DFT results

GGA-PBEsol run on ZnHgSeTe (P3m1) finished: E_f = -0.3 eV/atom
GGA-PBEsol run on calcium silver gallium antimonide (CaAgGaSb₂) (P3m1, #156), (0001) in-plane biaxial strain of +2% finished: (0001) out-of-plane strain = -1.875 %
GGA-PBEsol run on GeSi₂Sb₄ (P2₁/m, #11) finished: atomic volume = 31 Å³ per atom
SevenNet-l3i5 (machine-learned potential) run on HfSi₇C₈ (P3m1, #156) (remark: without LO-TO splitting) finished: maximum zone-center phonon frequency (no LO-TO splitting) = 885 cm⁻¹